Computed values

Within phonons at Γ and the response to a field (r²SCAN), AgCuHgSiTe₄ [I-4] is found to have a static permittivity, as AMSET was given it of 16.0 and a polar phonon's effective energy of 10 meV. Within phonons at Γ and the response to a field (r²SCAN+rVV10), LiMg2InTe4 [I-42m] is found to have a static permittivity, as AMSET was given it of 8.0 and a polar phonon's effective energy of 28 meV. Cu₂ZnGeTeS₃ [P1] (temperature: 900, bands: hse06, carriers: electrons, doping: 19) was studied in phonons at Γ and the response to a field (r²SCAN+rVV10), where its static permittivity, as AMSET was given it equals 12.0 and its polar phonon's effective energy equals 35 meV. α-gallium oxide [R-3c] was studied in phonons at Γ and the response to a field (r²SCAN), where its static permittivity, as AMSET was given it equals 14.2 and its polar phonon's effective energy equals 80 meV. Within phonons at Γ and the response to a field (r²SCAN+rVV10), Hg2Cd2ZnTe5 [I-4m2] is found to have a static permittivity, as AMSET was given it of 14.7 and a polar phonon's effective energy of 15 meV. Within phonons at Γ and the response to a field (r²SCAN), LuZn₃N₃ [P6₃/mmc] is found to have a static permittivity, as AMSET was given it of 22.7 and a polar phonon's effective energy of 63 meV. SnP₂Se₆ [R3] was studied in phonons at Γ and the response to a field (r²SCAN+rVV10), where its static permittivity, as AMSET was given it equals 12.0 and its polar phonon's effective energy equals 19 meV. Within phonons at Γ and the response to a field (r²SCAN), xenotime-type lutetium arsenate is found to have a static permittivity, as AMSET was given it of 9.5 and a polar phonon's effective energy of 57 meV. MgHg₂Se₃ [Imm2] was studied in phonons at Γ and the response to a field (r²SCAN+rVV10), where its static permittivity, as AMSET was given it equals 15.8 and its polar phonon's effective energy equals 15 meV. Cu2BeSnTe4 [I-4] was studied in phonons at Γ and the response to a field (r²SCAN), where its static permittivity, as AMSET was given it equals 15.0 and its polar phonon's effective energy equals 23 meV. zinc-blende beryllium selenide [F-43m] was studied in phonons at Γ and the response to a field (r²SCAN+rVV10), where its static permittivity, as AMSET was given it equals 7.4 and its polar phonon's effective energy equals 72 meV. In₄Se₃S [P6₃mc] was studied in phonons at Γ and the response to a field (r²SCAN+rVV10), where its static permittivity, as AMSET was given it equals 9.4 and its polar phonon's effective energy equals 29 meV. zinc-blende GeSi [F-43m] was studied in phonons at Γ and the response to a field (r²SCAN), where its static permittivity, as AMSET was given it equals 13.0. ZnInAsS [R3m] (temperature: 600, bands: hse06, carriers: holes, doping: 19) was studied in phonons at Γ and the response to a field (r²SCAN), where its static permittivity, as AMSET was given it equals 12.7 and its polar phonon's effective energy equals 32 meV. Pb₂Ti₄O₉F₂ [C2/m] was studied in phonons at Γ and the response to a field (r²SCAN+U), where its static permittivity, as AMSET was given it equals 58.7 and its polar phonon's effective energy equals 58 meV. Within phonons at Γ and the response to a field (r²SCAN+rVV10), kesterite-type Ag₂ZnGeS₄ is found to have a static permittivity, as AMSET was given it of 9.1 and a polar phonon's effective energy of 34 meV.